DFT results

Co3Ni in Pm-3m
functional: PET-OMat-S (machine-learned potential)
energy relative to the P2/m structure: 8.95 meV/atom

orthorhombic LaScO3 in Pnma
functional: WC
remark: doubtful: it includes the strain energy of another functional's geometry
energy relative to the P2/m structure: -201.8 meV/atom

NbTiN2 in I41/amd
functional: AM05
remark: doubtful: it includes the strain energy of another functional's geometry
energy relative to the P2/m structure: 9.01 meV/atom

YScO3 in Pm-3m
functional: SevenNet-0 (machine-learned potential)
energy relative to the P2/m structure: 373.7 meV/atom

Co3MnLi4O8 in C2/m
functional: PET-OMat-S (machine-learned potential)
energy relative to the P2/m structure: 2.08 meV/atom

AuLi in R-3m
functional: SCAN
remark: doubtful: it includes the strain energy of another functional's geometry
energy relative to the P2/m structure: 98.33 meV/atom

BiSb in Fm-3m
functional: GGA-PBE
remark: doubtful: it includes the strain energy of another functional's geometry
energy relative to the P2/m structure: 32.80 meV/atom

ordered Ga0.5Al0.5N in Pm
functional: PW91
remark: doubtful: it includes the strain energy of another functional's geometry
energy relative to the P2/m structure: -2.95 meV/atom

In3GaN4 in P3m1
functional: PET-MAD-S 1.6 (machine-learned potential)
energy relative to the P2/m structure: -250.6 meV/atom

MnFe3 in P-6m2
functional: GGA-PBEsol
remark: doubtful
energy relative to the P2/m structure: -78.90 meV/atom

RuRhAl2 in Pm
functional: WC
remark: doubtful: it includes the strain energy of another functional's geometry
energy relative to the P2/m structure: -3.40 meV/atom

Ni3Fe in I4/mmm
functional: EAM (force field)
energy relative to the P2/m structure: -8.86 meV/atom

TaW in Pm-3m
functional: PET-OMAD-S (machine-learned potential)
energy relative to the P2/m structure: -39.47 meV/atom